Relaxed structures from a DFT study of interstitial H in amorphous In-Sn oxide (In:Sn = 9:1)

They can include metastable forms and reference structures, such as a clean host or a free molecule. Learned potentials proposed many of the starting structures, and made any amorphous part.

A periodic cell (HIn54O93Sn6, charge +1), relaxed in r2SCAN:
154
Lattice="12.6639 0 0 0 12.6639 0 0 0 12.6639" pbc="T T T"
O 0.482 4.431 0.123
O 11.222 6.246 0.108
In 10.829 4.199 0.24
O 11.592 2.162 0.452
O 8.716 3.653 0.546
O 3.345 2.745 0.643
In 7.163 5.179 0.559
In 1.197 2.521 0.722
In 3.963 4.839 0.742
O 11.191 11.541 0.668
O 1.5 0.429 1.103
In 10.236 0.673 1.143
O 6.164 2.042 1.158
O 5.469 6.208 1.4
In 10.565 7.811 1.4
In 5.651 8.258 1.446
O 7.541 9.217 1.354
O 1.72 10.387 1.529
O 2.288 5.986 1.757
In 1.875 8.242 1.848
In 7.31 11.396 1.807
H 2.155 0.512 1.877
O 8.392 0.548 2.041
In 0.117 11.713 1.982
In 0.243 5.453 2.142
O 3.888 8.952 2.204
O 8.952 6.787 2.316
O 12.484 7.51 2.31
In 4.483 1.971 2.39
O 11.082 4.431 2.412
In 3.518 11.072 2.364
O 5.403 11.967 2.443
Sn 7.617 2.365 2.552
O 7.258 4.454 2.612
O 0.996 3.408 2.719
O 4.369 4.098 2.747
O 11.436 0.619 2.916
O 10.367 9.238 2.968
O 3.094 0.592 3.075
In 9.259 5.018 3.372
In 8.314 8.556 3.39
In 5.692 5.679 3.533
O 6.273 7.775 3.53
In 11.758 2.592 3.566
O 9.172 2.858 3.742
In 2.611 4.629 3.691
O 7.611 10.587 3.741
O 6.142 1.777 3.854
O 0.782 11.61 3.916
O 1.463 8.562 4.117
In 11.916 8.566 4.193
O 3.721 6.707 4.302
O 4.024 10.615 4.438
O 1.026 5.746 4.506
In 5.499 12.252 4.551
In 4.723 8.625 4.709
In 2.325 1.168 4.98
O 0.276 1.573 5.105
O 3.082 3.223 5.14
O 10.935 6.955 5.11
O 11.266 3.62 5.306
O 8.643 5.359 5.312
In 1.905 10.402 5.253
In 11.988 12.236 5.266
O 5.69 4.777 5.354
Sn 2.149 7.168 5.533
O 8.653 8.58 5.49
In 8.514 10.742 5.613
O 4.38 0.97 5.72
In 5.604 2.732 5.701
O 12.341 9.998 5.737
In 12.092 5.452 5.941
O 9.974 12.195 5.943
O 6.929 12.112 6.006
In 9.29 3.444 6.173
O 2.957 8.877 6.312
O 2.067 12.165 6.307
Sn 9.325 6.884 6.49
O 5.513 7.872 6.488
O 7.434 2.699 6.752
O 0.57 7.281 6.95
O 3.12 6.041 6.996
In 12.513 2.414 7.074
In 2.877 3.935 7.113
In 5.514 5.861 7.109
O 0.693 4.44 7.234
O 12.242 0.262 7.328
O 10.398 5.165 7.341
O 2.156 2.043 7.56
O 10.338 2.167 7.553
In 12.143 9.078 7.637
O 7.746 10.223 7.636
O 4.581 11.129 7.609
In 3.499 0.3 7.684
O 7.627 6.608 7.71
O 4.994 3.87 7.845
O 10.302 8.073 7.836
Sn 10.252 0.155 7.943
Sn 6.476 11.891 7.951
In 6.605 8.518 8.103
O 5.478 0.937 8.226
O 10.87 10.803 8.209
In 3.322 9.569 8.296
O 1.225 10.025 8.497
In 1.524 6.199 8.552
In 6.629 2.543 8.681
O 8.369 0.145 8.755
In 9.351 9.612 8.931
In 0.413 11.91 8.964
In 11.163 4.542 9.217
O 12.516 2.836 9.264
O 2.534 4.495 9.318
O 5.029 9.022 9.32
O 2.241 0.177 9.453
O 5.534 6.204 9.46
O 2.503 7.8 9.607
In 1.984 2.421 9.697
O 7.6 3.982 9.794
O 11.253 0.059 9.857
In 7.783 6.119 9.867
O 7.913 8.376 9.859
O 6.445 11.395 9.896
O 9.837 5.961 10.004
In 4.519 4.487 10.15
O 0.017 6.012 10.066
O 11.872 8.994 10.145
O 4.037 2.474 10.312
In 4.401 7.591 10.679
In 1.324 9.257 10.736
O 9.163 10.716 10.744
O 6.872 1.489 10.791
Sn 7.968 12.368 10.842
O 10.436 3.441 10.919
In 11.017 7.28 10.944
O 3.114 10.395 10.858
In 11.674 1.727 10.958
O 0.497 11.204 11.136
In 8.435 2.811 11.322
O 1.124 1.611 11.441
In 5.097 10.812 11.354
In 11.124 10.67 11.453
O 3.429 5.891 11.611
In 2.245 12.344 11.6
O 9.358 0.884 11.787
In 1.315 6.016 11.77
O 7.656 6.685 11.937
In 7.918 8.886 11.931
In 5.077 1.875 11.999
O 5.599 4.147 12.062
O 5.511 8.801 12.052
O 10.091 8.774 12.266
O 4.219 12.57 12.255
O 1.285 7.978 12.409
O 7.053 11.348 12.388

A periodic cell (HIn54O93Sn6, charge +1), relaxed in HSE06:
154
Lattice="12.6639 0 0 0 12.6639 0 0 0 12.6639" pbc="T T T"
O 0.499 4.448 0.099
O 11.219 6.231 0.121
In 10.803 4.193 0.219
O 11.592 2.179 0.389
O 8.704 3.672 0.483
In 7.129 5.143 0.532
In 1.19 2.535 0.701
O 3.328 2.773 0.655
In 3.943 4.858 0.749
O 11.194 11.551 0.678
O 1.507 0.456 1.11
In 10.233 0.694 1.105
O 6.124 2.044 1.181
O 7.519 9.205 1.328
O 5.469 6.21 1.391
In 10.571 7.787 1.423
In 5.64 8.256 1.436
O 1.705 10.409 1.584
O 2.275 5.984 1.768
In 7.322 11.397 1.807
H 2.165 0.525 1.866
In 1.859 8.251 1.85
O 8.386 0.571 2.006
In 0.114 11.76 1.991
In 0.22 5.445 2.081
O 3.867 8.953 2.121
O 12.493 7.487 2.314
In 4.446 2.025 2.401
O 11.063 4.419 2.389
O 8.969 6.783 2.351
In 3.528 11.047 2.363
O 5.418 11.901 2.482
Sn 7.583 2.348 2.565
O 7.242 4.443 2.581
O 0.977 3.432 2.699
O 11.448 0.694 2.834
O 4.34 4.133 2.756
O 10.392 9.2 2.977
O 3.123 0.597 3.099
In 9.236 4.99 3.359
In 8.324 8.548 3.388
In 5.684 5.69 3.516
O 6.259 7.789 3.521
In 11.78 2.602 3.57
O 9.115 2.862 3.748
In 2.575 4.657 3.679
O 7.74 10.58 3.694
O 6.112 1.789 3.86
O 0.701 11.58 3.931
O 1.457 8.562 4.128
In 11.931 8.566 4.203
O 3.719 6.738 4.319
O 4.016 10.58 4.429
O 1.036 5.767 4.543
In 5.426 12.284 4.561
In 4.732 8.611 4.742
In 2.318 1.197 4.981
O 0.261 1.559 5.119
O 3.025 3.244 5.117
O 10.978 6.993 5.182
In 1.906 10.4 5.233
O 11.257 3.637 5.278
O 5.711 4.792 5.334
O 8.701 5.365 5.313
In 12.01 12.202 5.347
O 8.646 8.569 5.491
Sn 2.148 7.178 5.551
In 8.501 10.73 5.609
O 4.376 1.02 5.736
In 5.635 2.756 5.71
O 12.363 9.977 5.768
In 12.098 5.443 5.944
O 6.863 12.025 5.989
O 9.99 12.138 5.987
In 9.303 3.453 6.179
O 2.952 8.886 6.321
O 2.095 12.171 6.258
Sn 9.344 6.896 6.496
O 5.528 7.856 6.498
O 7.449 2.711 6.764
O 3.124 6.037 6.994
O 0.597 7.282 6.986
In 12.515 2.405 7.082
In 2.868 3.938 7.091
In 5.507 5.854 7.099
O 0.693 4.425 7.224
O 12.259 0.25 7.355
O 10.416 5.164 7.354
O 10.355 2.137 7.508
O 2.171 2.048 7.56
In 12.149 9.065 7.647
O 7.746 10.214 7.647
O 4.558 11.142 7.646
In 3.493 0.304 7.676
O 7.643 6.604 7.71
O 4.991 3.856 7.79
O 10.296 8.1 7.847
Sn 10.261 0.147 7.961
Sn 6.466 11.872 7.956
In 6.625 8.502 8.104
O 5.492 0.922 8.216
In 3.313 9.57 8.301
O 10.908 10.799 8.268
O 1.22 10.014 8.527
In 1.549 6.201 8.558
In 6.605 2.544 8.676
O 8.381 0.103 8.755
In 9.349 9.634 8.946
In 0.386 11.885 9.001
In 11.191 4.571 9.22
O 12.533 2.861 9.255
O 2.546 4.493 9.304
O 5.023 8.988 9.277
O 2.219 0.175 9.432
O 5.532 6.176 9.455
O 2.507 7.798 9.633
In 2.001 2.422 9.681
O 11.256 0.107 9.846
O 7.582 3.972 9.788
In 7.803 6.1 9.848
O 7.927 8.37 9.863
O 6.446 11.386 9.9
O 9.854 5.974 10.007
O 0.037 6.019 10.067
In 4.506 4.494 10.167
O 11.888 8.985 10.223
O 4.05 2.486 10.309
In 4.417 7.589 10.66
O 6.874 1.485 10.784
In 1.34 9.265 10.758
O 9.179 10.717 10.766
Sn 7.965 12.357 10.846
In 11.703 1.76 10.928
O 10.438 3.448 10.887
O 3.126 10.403 10.872
In 11.024 7.272 10.97
O 0.493 11.208 11.151
In 8.451 2.795 11.284
O 1.149 1.624 11.425
In 5.106 10.824 11.372
In 11.123 10.627 11.505
O 3.432 5.899 11.61
In 2.252 12.355 11.566
O 9.339 0.882 11.775
In 1.331 6.034 11.757
O 7.638 6.641 11.914
In 7.913 8.807 11.937
In 5.083 1.878 11.999
O 5.513 8.796 12.03
O 5.564 4.14 12.073
O 4.21 12.589 12.226
O 10.073 8.739 12.295
O 1.294 7.979 12.419
O 7.028 11.396 12.401

A periodic cell (HIn54O93Sn6, charge -1), relaxed in r2SCAN:
154
Lattice="12.6639 0 0 0 12.6639 0 0 0 12.6639" pbc="T T T"
O 0.485 4.267 0.122
O 11.259 6.153 0.173
In 10.848 4.086 0.274
O 11.575 2.037 0.509
O 8.728 3.599 0.603
In 7.158 5.155 0.605
O 3.384 2.768 0.689
O 11.211 11.47 0.692
In 1.289 2.313 0.818
In 3.982 4.851 0.757
O 1.637 0.191 0.928
In 10.17 0.548 1.191
O 6.194 2.22 1.174
O 4.939 10.388 1.201
O 7.53 9.164 1.332
O 5.483 6.253 1.383
In 10.559 7.77 1.428
In 5.474 8.382 1.424
O 1.801 10.299 1.648
O 2.216 5.873 1.726
In 1.792 8.207 1.832
H 3.614 8.159 1.809
In 6.963 11.397 1.843
In 0.207 11.718 1.925
In 3.446 11.683 1.948
O 8.318 0.517 2.075
In 0.192 5.382 2.082
O 8.946 6.783 2.335
O 12.459 7.455 2.339
O 11.056 4.393 2.437
In 4.572 2.015 2.514
Sn 7.657 2.38 2.572
O 5.367 12.535 2.638
O 0.935 3.338 2.733
O 7.277 4.501 2.651
O 4.355 4.168 2.784
O 11.404 0.558 2.951
O 10.337 9.222 2.975
O 2.992 0.83 3.131
In 8.246 8.591 3.32
In 9.256 5.028 3.393
In 5.655 5.74 3.533
O 6.18 7.855 3.482
In 11.687 2.544 3.584
In 2.532 4.554 3.648
O 9.222 2.856 3.77
O 7.426 10.579 3.763
O 6.225 2.015 3.944
O 0.728 11.597 3.896
O 1.423 8.535 4.116
In 11.888 8.57 4.201
O 4.048 10.548 4.235
O 3.737 6.818 4.292
O 1.044 5.728 4.534
In 5.388 12.207 4.677
In 4.783 8.672 4.838
In 2.294 1.213 5.024
O 0.228 1.545 5.128
O 10.928 6.929 5.101
In 1.988 10.422 5.067
O 3.038 3.26 5.168
In 11.944 12.196 5.241
O 11.281 3.61 5.336
O 8.635 5.341 5.329
O 5.683 4.853 5.375
O 8.603 8.559 5.441
Sn 2.163 7.171 5.519
In 8.432 10.713 5.612
O 12.319 9.992 5.725
O 4.389 1.041 5.782
In 5.636 2.807 5.766
In 12.1 5.445 5.952
O 9.928 12.134 5.963
O 6.874 12.067 6.088
In 9.299 3.446 6.202
O 2.965 8.905 6.272
O 2.131 12.126 6.25
Sn 9.315 6.88 6.469
O 5.574 7.862 6.535
O 7.456 2.715 6.826
O 3.126 6.051 7.01
O 0.583 7.274 6.951
In 12.491 2.383 7.079
In 2.861 3.936 7.128
In 5.503 5.856 7.157
O 12.228 0.216 7.311
O 0.677 4.436 7.272
O 10.4 5.147 7.348
O 10.324 2.125 7.55
O 2.135 2.027 7.561
In 12.161 9.07 7.612
O 4.572 11.106 7.562
In 3.496 0.29 7.685
O 7.657 6.569 7.724
O 7.775 10.188 7.69
O 4.989 3.818 7.834
O 10.303 8.082 7.771
Sn 10.233 0.118 7.952
Sn 6.451 11.819 8.049
In 6.656 8.477 8.166
O 10.898 10.782 8.242
O 5.463 0.875 8.312
In 3.308 9.563 8.261
O 1.231 9.999 8.512
In 1.518 6.188 8.564
In 6.635 2.475 8.734
O 8.343 0.11 8.787
In 9.402 9.559 8.977
In 0.369 11.872 8.966
In 11.186 4.496 9.223
O 4.991 8.944 9.232
O 12.5 2.791 9.261
O 2.542 4.473 9.307
O 2.217 0.14 9.437
O 5.555 6.143 9.442
O 2.493 7.784 9.6
In 1.972 2.401 9.704
O 11.234 0.071 9.843
O 7.647 3.922 9.809
In 7.85 6.038 9.859
O 7.971 8.295 9.88
O 9.91 5.953 9.971
O 6.385 11.319 9.997
O 0.049 5.94 10.096
O 11.846 8.93 10.121
In 4.512 4.457 10.165
O 4.024 2.451 10.34
In 4.4 7.556 10.631
In 1.332 9.22 10.742
O 6.856 1.473 10.825
O 9.168 10.677 10.765
O 10.436 3.402 10.945
Sn 7.952 12.325 10.872
In 11.674 1.684 11.01
In 11.092 7.206 11.005
O 3.14 10.353 10.969
O 0.459 11.145 11.093
O 1.116 1.615 11.436
In 8.432 2.764 11.38
In 11.114 10.59 11.491
O 3.413 5.873 11.605
In 2.229 12.309 11.569
In 5.117 10.754 11.687
O 9.359 0.842 11.8
In 1.309 5.906 11.829
O 7.834 6.528 11.933
O 5.655 8.602 11.93
O 5.601 4.172 12.042
In 7.922 8.701 11.975
In 5.063 1.893 12.062
O 10.12 8.695 12.277
O 1.134 7.904 12.383
O 4.183 12.63 12.352
O 7.087 11.454 12.451

A periodic cell (HIn54O93Sn6, charge -1), relaxed in HSE06:
154
Lattice="12.6639 0 0 0 12.6639 0 0 0 12.6639" pbc="T T T"
O 0.496 4.297 0.097
O 11.256 6.15 0.174
In 10.822 4.091 0.252
O 11.571 2.068 0.429
O 8.711 3.613 0.548
In 7.115 5.115 0.58
O 3.373 2.775 0.701
O 11.218 11.476 0.696
In 1.277 2.339 0.786
In 3.957 4.855 0.769
O 1.627 0.224 0.913
In 10.181 0.572 1.142
O 6.171 2.216 1.186
O 4.944 10.384 1.199
O 7.515 9.133 1.314
O 5.469 6.248 1.38
In 10.574 7.76 1.446
In 5.466 8.381 1.429
O 2.211 5.859 1.744
O 1.818 10.341 1.684
In 1.787 8.243 1.842
H 3.603 8.152 1.845
In 6.979 11.406 1.847
In 3.466 11.72 1.875
In 0.209 11.768 1.931
O 8.334 0.545 2.042
In 0.177 5.385 2.026
O 12.477 7.449 2.336
O 11.048 4.392 2.414
O 8.977 6.785 2.367
In 4.558 2.032 2.52
Sn 7.642 2.371 2.571
O 7.269 4.497 2.623
O 0.92 3.349 2.709
O 5.382 12.52 2.653
O 11.447 0.637 2.838
O 4.33 4.175 2.795
O 10.36 9.195 2.982
O 3.02 0.8 3.148
In 8.26 8.585 3.313
In 9.239 5.007 3.377
In 5.642 5.737 3.52
O 6.181 7.85 3.479
In 11.704 2.55 3.584
In 2.497 4.57 3.632
O 7.536 10.575 3.716
O 9.193 2.866 3.757
O 6.211 2.034 3.936
O 0.619 11.502 3.903
O 1.421 8.538 4.127
In 11.902 8.585 4.216
O 3.74 6.83 4.319
O 4.085 10.518 4.279
O 1.058 5.746 4.569
In 5.328 12.226 4.686
In 4.795 8.645 4.852
In 2.287 1.243 5.015
In 2.021 10.423 5.018
O 0.211 1.511 5.136
O 2.97 3.274 5.149
O 10.972 6.971 5.173
O 11.286 3.616 5.319
O 8.699 5.349 5.329
In 11.987 12.133 5.349
O 5.707 4.861 5.363
O 8.606 8.557 5.441
Sn 2.162 7.179 5.535
In 8.423 10.705 5.608
O 4.389 1.083 5.782
In 5.677 2.821 5.768
O 12.319 9.957 5.776
In 12.109 5.439 5.955
O 9.947 12.081 6.003
O 6.819 11.991 6.075
In 9.319 3.46 6.213
O 2.155 12.134 6.184
O 2.954 8.91 6.276
Sn 9.333 6.899 6.475
O 5.578 7.849 6.55
O 7.476 2.73 6.837
O 3.13 6.045 7.01
O 0.608 7.272 6.989
In 12.489 2.375 7.077
In 2.855 3.936 7.107
In 5.487 5.85 7.146
O 12.246 0.204 7.346
O 0.682 4.422 7.26
O 10.42 5.143 7.36
O 10.339 2.092 7.506
O 2.147 2.027 7.557
In 12.162 9.051 7.643
O 4.541 11.121 7.614
In 3.485 0.292 7.671
O 7.671 6.573 7.724
O 7.754 10.175 7.7
O 4.987 3.809 7.791
O 10.289 8.1 7.802
Sn 10.239 0.11 7.97
Sn 6.436 11.805 8.054
In 6.656 8.46 8.178
O 5.473 0.869 8.285
In 3.295 9.553 8.255
O 10.919 10.777 8.298
O 1.229 9.992 8.543
In 1.542 6.186 8.57
In 6.612 2.477 8.728
O 8.35 0.072 8.785
In 9.378 9.585 8.986
In 0.349 11.852 9.008
O 12.512 2.82 9.243
In 11.212 4.525 9.224
O 4.974 8.921 9.212
O 2.554 4.466 9.291
O 2.202 0.138 9.425
O 5.543 6.122 9.433
O 2.493 7.78 9.629
In 1.988 2.401 9.683
O 11.237 0.122 9.829
O 7.619 3.915 9.806
In 7.864 6.021 9.837
O 7.969 8.293 9.892
O 9.918 5.96 9.977
O 6.379 11.323 10.002
O 0.064 5.952 10.093
In 4.5 4.46 10.178
O 11.871 8.921 10.192
O 4.035 2.457 10.338
In 4.405 7.545 10.621
O 6.852 1.47 10.816
In 1.348 9.233 10.766
O 9.187 10.693 10.771
O 10.432 3.417 10.912
Sn 7.944 12.317 10.874
In 11.699 1.726 10.969
In 11.086 7.204 11.016
O 3.134 10.379 11.01
O 0.447 11.151 11.108
In 8.442 2.75 11.344
O 1.135 1.638 11.411
In 11.108 10.551 11.533
O 3.41 5.867 11.604
In 2.221 12.326 11.558
In 5.119 10.755 11.701
O 9.336 0.842 11.784
In 1.32 5.933 11.814
O 7.794 6.48 11.909
O 5.631 8.592 11.93
In 7.902 8.619 11.989
In 5.061 1.896 12.065
O 5.563 4.161 12.054
O 10.095 8.665 12.297
O 1.172 7.913 12.401
O 4.167 12.638 12.372
O 7.063 11.486 12.46

A periodic cell (HIn54O93Sn6, charge -1), relaxed in r2SCAN:
154
Lattice="12.6639 0 0 0 12.6639 0 0 0 12.6639" pbc="T T T"
O 11.246 6.205 0.096
O 0.493 4.349 0.175
In 10.858 4.155 0.274
O 11.587 2.107 0.522
O 8.728 3.684 0.56
In 7.211 5.28 0.6
O 3.364 2.841 0.658
O 11.226 11.546 0.692
In 1.257 2.391 0.788
In 4 4.939 0.753
O 1.652 0.321 1.023
In 10.2 0.624 1.18
O 6.134 1.983 1.208
O 7.589 9.157 1.342
O 5.151 10.696 1.277
O 5.495 6.34 1.376
In 10.575 7.764 1.388
In 5.531 8.487 1.461
O 1.624 10.28 1.584
O 2.266 5.959 1.752
In 1.802 8.183 1.892
In 7.174 11.372 1.853
In 0.219 11.817 1.946
O 8.364 0.562 2.074
In 0.253 5.375 2.175
O 8.958 6.733 2.292
O 12.457 7.418 2.347
In 3.413 11.075 2.324
In 4.431 2.093 2.406
O 11.085 4.382 2.446
O 3.734 8.742 2.496
Sn 7.582 2.369 2.592
O 7.252 4.475 2.606
O 4.388 4.196 2.748
O 1.033 3.358 2.76
O 10.375 9.188 2.943
O 11.425 0.587 2.992
H 5.955 12.338 2.97
O 3.483 0.482 3.277
In 9.257 4.991 3.382
In 8.315 8.534 3.356
In 5.72 5.759 3.506
O 6.263 7.826 3.526
In 11.792 2.574 3.585
In 2.642 4.69 3.725
O 7.695 10.533 3.709
O 9.133 2.857 3.794
O 6.085 1.971 3.908
O 0.879 11.731 3.92
O 1.378 8.55 4.173
In 11.881 8.561 4.206
O 3.668 6.62 4.374
O 4.042 10.673 4.381
O 0.993 5.731 4.529
In 4.645 8.631 4.626
In 5.362 12.392 4.666
In 2.358 1.15 4.994
O 0.319 1.591 5.125
O 3.067 3.25 5.145
O 10.934 6.944 5.123
In 1.893 10.436 5.231
In 11.958 12.263 5.205
O 11.267 3.6 5.314
O 5.736 4.884 5.344
O 8.658 5.354 5.316
O 8.657 8.571 5.482
Sn 2.104 7.174 5.558
In 8.455 10.753 5.606
O 12.326 10.05 5.713
In 5.605 2.863 5.753
O 4.378 1.109 5.898
O 9.953 12.187 5.94
In 12.072 5.434 5.956
O 6.861 12.087 6.062
In 9.284 3.434 6.181
O 2.953 8.898 6.258
O 2.143 12.166 6.337
O 5.496 7.917 6.433
Sn 9.323 6.891 6.486
O 7.434 2.722 6.802
O 3.092 6.068 7.037
O 0.559 7.302 6.985
In 12.525 2.396 7.097
In 2.848 3.947 7.129
In 5.451 5.926 7.1
O 12.255 0.238 7.294
O 0.676 4.455 7.262
O 10.388 5.151 7.343
O 10.344 2.15 7.542
O 2.13 2.061 7.609
In 12.162 9.118 7.641
O 4.577 11.158 7.617
O 7.621 6.618 7.691
O 7.769 10.229 7.653
In 3.513 0.336 7.767
O 4.977 3.888 7.787
O 10.323 8.082 7.814
Sn 10.267 0.139 7.933
Sn 6.468 11.866 8.04
In 6.624 8.524 8.054
In 3.331 9.576 8.227
O 10.89 10.799 8.211
O 5.491 0.913 8.363
O 1.262 10.06 8.483
In 1.517 6.23 8.595
In 6.603 2.56 8.72
O 8.386 0.123 8.763
In 9.373 9.6 8.936
In 0.433 11.934 8.976
In 11.184 4.529 9.217
O 5.013 8.987 9.209
O 12.505 2.83 9.269
O 2.528 4.521 9.328
O 5.534 6.218 9.446
O 2.251 0.188 9.507
O 2.506 7.846 9.605
In 1.99 2.448 9.738
O 11.275 0.096 9.818
O 7.617 4.002 9.794
In 7.811 6.127 9.84
O 7.923 8.373 9.843
O 9.873 5.979 9.944
O 6.446 11.363 9.998
O 0.036 5.978 10.103
O 11.924 8.966 10.129
In 4.505 4.559 10.181
O 4.076 2.555 10.29
In 4.412 7.661 10.658
O 9.235 10.72 10.719
O 6.924 1.521 10.809
In 1.377 9.277 10.788
Sn 8.021 12.373 10.842
O 10.463 3.455 10.944
In 11.049 7.264 10.94
In 11.664 1.712 11
O 3.164 10.372 11.123
O 0.494 11.202 11.111
In 8.46 2.845 11.341
O 1.104 1.662 11.445
In 11.156 10.624 11.497
O 3.418 5.941 11.609
In 5.165 10.895 11.705
In 2.255 12.353 11.685
O 9.418 0.912 11.774
In 1.289 5.972 11.844
O 7.804 6.655 11.902
In 7.924 8.85 11.939
In 5.12 1.973 11.996
O 5.618 8.738 11.983
O 4.259 0.095 12.13
O 5.634 4.205 12.094
O 10.135 8.752 12.258
O 1.228 7.946 12.426
O 7.262 11.401 12.435

A periodic cell (HIn54O93Sn6, charge -1), relaxed in HSE06:
154
Lattice="12.6639 0 0 0 12.6639 0 0 0 12.6639" pbc="T T T"
O 11.24 6.201 0.103
O 0.502 4.375 0.163
In 10.841 4.158 0.254
O 11.582 2.127 0.461
O 8.723 3.709 0.491
In 7.165 5.226 0.558
O 3.349 2.849 0.67
O 11.226 11.546 0.708
In 1.248 2.41 0.764
In 3.974 4.938 0.764
O 1.608 0.348 0.986
In 10.21 0.642 1.155
O 6.109 1.993 1.218
O 7.573 9.141 1.327
O 5.163 10.695 1.289
O 5.488 6.327 1.367
In 10.583 7.748 1.41
In 5.53 8.475 1.457
O 1.639 10.296 1.628
O 2.26 5.957 1.774
In 1.8 8.188 1.906
In 7.186 11.37 1.851
In 0.223 11.839 1.946
O 8.367 0.582 2.046
In 0.24 5.37 2.141
O 8.988 6.74 2.34
In 3.439 11.04 2.339
In 4.409 2.098 2.406
O 11.073 4.372 2.424
O 12.468 7.404 2.351
O 3.739 8.726 2.484
Sn 7.554 2.35 2.604
O 7.25 4.464 2.569
O 1.022 3.379 2.742
O 4.368 4.2 2.754
O 11.439 0.646 2.935
O 10.394 9.165 2.955
H 5.963 12.325 3.008
O 3.461 0.485 3.276
In 9.242 4.966 3.368
In 8.321 8.529 3.356
In 5.725 5.748 3.482
O 6.259 7.818 3.518
In 11.826 2.583 3.586
In 2.628 4.716 3.724
O 7.757 10.535 3.683
O 9.075 2.865 3.805
O 6.062 1.978 3.905
O 0.797 11.683 3.928
O 1.377 8.55 4.185
In 11.892 8.566 4.218
O 3.66 6.632 4.395
O 4.048 10.65 4.381
O 1.002 5.746 4.558
In 4.643 8.606 4.625
In 5.334 12.39 4.684
In 2.366 1.18 5.001
O 0.318 1.581 5.135
O 3.031 3.266 5.133
O 10.979 6.984 5.199
In 1.889 10.435 5.221
O 11.256 3.617 5.279
O 5.755 4.891 5.322
O 8.716 5.365 5.316
In 11.967 12.244 5.25
O 8.656 8.567 5.48
Sn 2.098 7.182 5.577
In 8.441 10.739 5.607
In 5.631 2.876 5.749
O 12.342 10.028 5.742
O 4.386 1.134 5.894
In 12.075 5.419 5.954
O 9.968 12.13 5.965
O 6.828 12.032 6.067
In 9.295 3.439 6.176
O 2.946 8.906 6.262
O 2.179 12.173 6.291
O 5.502 7.907 6.431
Sn 9.341 6.905 6.493
O 7.443 2.744 6.81
O 3.093 6.068 7.038
O 0.586 7.309 7.024
In 12.53 2.382 7.103
In 2.841 3.952 7.112
In 5.437 5.923 7.075
O 0.68 4.439 7.243
O 12.271 0.219 7.302
O 10.407 5.148 7.354
O 10.36 2.113 7.479
O 2.149 2.065 7.605
In 12.16 9.112 7.649
O 4.974 3.889 7.74
O 7.635 6.625 7.69
O 7.758 10.214 7.663
O 4.562 11.169 7.664
In 3.513 0.338 7.76
O 10.311 8.109 7.832
Sn 10.278 0.127 7.939
In 6.627 8.509 8.054
Sn 6.464 11.856 8.053
In 3.32 9.576 8.226
O 5.505 0.911 8.341
O 10.912 10.794 8.26
O 1.258 10.054 8.505
In 1.54 6.238 8.605
In 6.576 2.573 8.711
O 8.403 0.081 8.763
In 9.359 9.623 8.953
In 0.415 11.918 9.004
O 12.515 2.857 9.248
In 11.211 4.559 9.218
O 5 8.957 9.179
O 2.537 4.52 9.313
O 5.527 6.2 9.443
O 2.236 0.189 9.491
O 2.508 7.85 9.637
In 2.009 2.452 9.716
O 11.285 0.151 9.792
O 7.6 3.996 9.79
In 7.825 6.113 9.819
O 9.884 5.99 9.95
O 7.927 8.369 9.852
O 6.447 11.367 10.007
O 0.053 5.988 10.104
In 4.489 4.57 10.198
O 11.94 8.959 10.208
O 4.095 2.568 10.278
In 4.422 7.655 10.647
O 9.254 10.729 10.737
O 6.931 1.52 10.797
In 1.389 9.291 10.816
Sn 8.024 12.366 10.848
O 10.471 3.464 10.912
In 11.691 1.746 10.97
In 11.048 7.261 10.959
O 0.479 11.209 11.121
O 3.158 10.399 11.153
In 8.482 2.829 11.3
O 1.123 1.697 11.418
In 11.152 10.586 11.545
O 3.413 5.939 11.615
In 5.165 10.911 11.724
In 2.251 12.372 11.675
O 9.408 0.909 11.763
In 1.295 5.995 11.838
O 7.76 6.614 11.881
In 7.909 8.771 11.949
In 5.129 1.97 11.988
O 5.598 8.737 11.983
O 4.252 0.109 12.116
O 5.593 4.193 12.099
O 10.109 8.721 12.284
O 1.256 7.952 12.446
O 7.236 11.445 12.445
